DFT results

[DFT (r2SCAN)] PdPt3 (Cmmm): μ_0M_s = 0.14 T, electron spin polarisation at ε_F = -15 %